crystal & symmetry & method & elastic modulus C$_{44}$ [GPa] & ν (Hill average) & longitudinal sound velocity v$_{l}$ (polycrystalline) [km s⁻¹] & polycrystalline shear wave velocity [km s⁻¹] & Θ$_{D}$ (elastic) [K] \\
\hline
NiZn2Al & P63/mmc & PET-OMat-S (machine-learned potential) & 45.04 & 0.276 & 5.346 & 2.974 & 408.7 \\